Computed values

Si$_2$C$_3$, film, in (001) orientation,, about 8 Å thick | PBEsol | work function Φ: 5.35 eV